Calculated properties

Crystal & Case & Theory & Remark & Result \\
\hline
SiH3(NiPr2) adsorbed on Si(111), with one CH3 on each top Si atom & coverage 0.87 per nm², intact & HSE06-D3//r2SCAN+rVV10 & not checked against measurements & E$_{ads}$ (negative for stable adsorption) -0.43 eV \\
amorphous HfO2 with 6.7 OH per nm² & band of the bend of OH bonded to two Hf (the 3rd highest in wavenumber of 5 such; 3 modes per cell), 1.2 nm² cell & r2SCAN+rVV10 & not checked against measurements; one small patch, and a learned potential made the glass & I$_{IR}$ per cell (E ⊥ surface) 24 km/mol \\
adlayer of NiCp on Ni/Si-terminated NiSi(010) (axes b < a < c) & 1.16 nm² cell & r2SCAN+rVV10//rev-vdW-DF2 & not checked against measurements; a forced packing, past saturation & E$_{f}$ per adsorbate at 4.3 nm⁻² (average, referenced to Ni(s), CH$_{4}$(g) and H$_{2}$(g)) 5.80 eV \\
gas-phase dissociative ionization e⁻ + TaCl5(thf) → TaCl4(thf) + Cl⁺ + 2 e⁻ & thf: tetrahydrofuran & ωB97M-V//ωB97X-D3(BJ) & not checked against measurements & 0 K thermochemical limit for the reaction 16.56 eV \\